{"formula": "YSc2AlN4", "sg": "Pm, No. 6", "xc": "SevenNet-l3i5 (machine-learned potential)", "isotropic shear modulus μ (Hill approximation) [GPa]": 51.03, "modulus of elasticity (Hill average) [GPa]": 135.8, "Poisson's ratio (Hill)": 0.331, "isotropic aggregate V_P [km/s]": 7.150, "transverse elastic wave velocity in the polycrystal [km/s]": 3.595, "Debye temperature Θ_D from the average sound velocity [K]": 500.9}